Computed values

According to spin-polarised G₀W₀@HSE06 (with r²SCAN+U's spin-orbit coupling added), Zn2CoMnO4 (Pm, No. 6) (start: HSE06) has a QP band gap Eg (G0W0/HSE06, with SOC) of 1.85 eV, a conduction band edge spin splitting (HSE06+G0W0 with SOC) of 0.14 eV and an onset of unoccupied d states measured from EC (G0W0+SOC, HSE06 starting point) of 2.82 eV.
At the DFT-HSE06 level, MoBO3 (R-3c) shows a computed smallest direct gap of 3.29 eV and a theoretical density of 5.16 g/cc.
According to DFT-r2SCAN, BaAu2NbS4 (P1) has a formation energy from the elements of -1.11 eV atom⁻¹.
According to DFT-r2SCAN, Ca2YP (I4/mmm, No. 139) has a total magnetic moment per atom of 0.00 Bohr magnetons per atom.
At the r²SCAN, quasi-harmonic to first order level, Sc7HfO4N4 (P4/mmm) shows a r²SCAN orientation-averaged coefficient of linear thermal expansion at 300 K of 7.9 ×10⁻⁶ K⁻¹, a linear thermal expansivity α averaged from 300 K to 1000 K using the r2SCAN meta-GGA of 9.4 ×10⁻⁶ K⁻¹, a mode-averaged Grüneisen parameter at 300 K calculated with the r²SCAN functional of 1.66 and an αV BT (300 K, r²SCAN) of 4.89 MPa/K.
According to r²SCAN+U, CaCu3O4 (Pm-3n) has a theoretical density of 5.71 g/cc.
According to AFQMC on cohesion (with the RPA's size correction), Rb2Mg3GeP4 (C222, No. 21) has a cohesive energy from auxiliary-field quantum Monte Carlo of 3.07 eV atom⁻¹ and a proportion of the cohesion energy arising from correlation effects of 46 %.
According to DFT-r2SCAN, Ag2OF (Pmma, No. 51) has a total magnetic moment per atom of 0.00 Bohr magnetons per atom.
At the DFT-r2SCAN level, Cu2Be (Fm-3m, No. 225) shows a total magnetic moment per atom of 0.00 Bohr magnetons per atom.
At the DFT-r2SCAN level, NaSbN2 (I-42d) shows a G of 35 GPa and a Young's modulus (Y) of 91 GPa.
At the DFT-HSE06 level, InMo(BO3)2 (C2/c, No. 15) shows a HSE06-calculated average altermagnetic (AM) splitting of opposite-spin bands of 0.017 eV.
At the r²SCAN+U level, Na3FeMo2O9 (R3m) shows a computed smallest direct gap of 2.24 eV.
At the DFT-r2SCAN level, CmB2 (P6/mmm) shows a largest atom-resolved magnetic moment of 6.61 μ_B, a volume magnetization μ0M of 0.00 T, a magnitude of the spin polarisation of the Fermi-level density of states of 0.00 % and an energy gain of the FM state over the most stable alternative spin configuration of -55.9 meV per magnetic atom.
According to spin-polarised G₀W₀@HSE06, FeVO3 (R32, No. 155) (start: HSE06) has a height of the lowest empty d state above the conduction band bottom from one-shot GW on top of HSE06 of 0.00 eV.
At the DFT-HSE06 level, Ba2Zn11Mn2As2Te6Se6 (P-4m2) shows a computed band gap of 1.34 eV.
According to r²SCAN+rVV10, K3Mg3Co5Te4O24 (P312, No. 149) (NM calculation) has a cell volume per atom of 14.6 Å^3/atom.
At the a test of r²SCAN+U's magnetic order (no splitting calculated) level, LiMnF4 (I41md, No. 109) (remark: not an altermagnet) shows a HSE06-calculated average altermagnetic (AM) splitting of opposite-spin bands of 0.000 eV.
At the DFT-r2SCAN level, Hf4CrC3P2 (P-3m1) shows a cell volume per atom of 13.9 Å^3/atom.
At the r²SCAN+U level, Li16Cu8V7O28(PO4) (P1, No. 1) shows a G of 32 GPa and a Young's modulus (Y) of 84 GPa.
At the r²SCAN+rVV10 level, Ag2ScSbO5 (P3, No. 143) shows a cell volume per atom of 13.7 Å^3/atom.
At the DFT-r2SCAN level, Ni2CoSe6 (Pbca) shows a largest atom-resolved magnetic moment of 1.25 μ_B, a volume magnetization μ0M of 0.00 T, a magnitude of the spin polarisation of the Fermi-level density of states of 0.00 % and an energy gain of the FM state over the most stable alternative spin configuration of -71 meV per magnetic atom.
According to DFT-HSE06, ZnScGaZrN4 (P3m1, No. 156) has a computed band gap of 2.23 eV.
At the DFT-r2SCAN level, MnFe3N4 (P-43m) shows a largest atom-resolved magnetic moment of 3.14 μ_B, a volume magnetization μ0M of 0.10 T, a magnitude of the spin polarisation of the Fermi-level density of states of 62 % and an energy gain of the FM state over the most stable alternative spin configuration of -241.2 meV per magnetic atom.
According to DFT-r2SCAN, Sr4ZnO5 (Pca21) has a theoretical density of 5.08 g/cc, an energy relative to competing phases of 26 meV/atom and a cohesive energy of the solid of 4.97 eV atom⁻¹.